Calculated properties

When rhombohedral strontium hexafluoroplumbate (SrPbF6) (#148) is calculated with HSE06, the calculated band gap is 5.04 eV.

We ran r2SCAN on monoclinic WNi3Pd (#8) and found that its volume is 12.3 Å³ per atom.

We ran LDA on cubic NbMnRuIr (#216) (-0.5% biaxial strain parallel to (111)) and found that its density of states within about 0.2 eV of the Fermi level is 0.456 states/eV per atom, its mean Fermi velocity is 3.982 10⁵ m/s, its spin polarisation near the Fermi level is 30.19 % and its largest spin moment on one atom is 3.536 μB.

When orthorhombic YNiB2 (#38) is calculated with r2SCAN, the density of states within about 0.2 eV of the Fermi level is 0.568 states/eV per atom and the mean Fermi velocity is 2.843 10⁵ m/s.

When tetragonal K2TlVSe4 (#121) (P = 0.5 GPa) is calculated with PBEsol, the volume is 28.5 Å³ per atom.

When LaCu2Ga3 (P6/mmm) is calculated with LAK, the volume is 18.2 Å³ per atom.

We ran HSE06 on trigonal YHf2N3 (#164) and found that its formation energy is -1.82 eV per atom.

When tetragonal MoCuAl2 (#123) is calculated with optB88-vdW, the density of states within about 0.2 eV of the Fermi level is 0.602 states/eV per atom, the mean Fermi velocity is 3.373 10⁵ m/s, the spin polarisation near the Fermi level is 6.15 % and the largest spin moment on one atom is 0.274 μB.

We ran r2SCAN on cubic FeTaF6 (#225) (remark: doubtful: the run may have ended in a false, metastable or unconverged electronic or spin state) and found that its lowest optical phonon at the zone centre (negative if imaginary) is -726.2 cm⁻¹.

When trigonal HfSn3S7Se (#156) is calculated with rVV10, the bulk modulus is 37 GPa.

When rhombohedral AgCuF6 (#148) is calculated with PBEsol (remark: without LO-TO splitting), the highest zone-center phonon is 532 cm⁻¹.

We ran PBEsol on orthorhombic RhAl2 (#63) and found that its density of states within about 0.2 eV of the Fermi level is 0.271 states/eV per atom, its Drude plasma energy (mean over directions) is 5.134 eV and its resistivity times mean free path, ρλ (mean over directions) is 14.65 10⁻¹⁶ Ω m².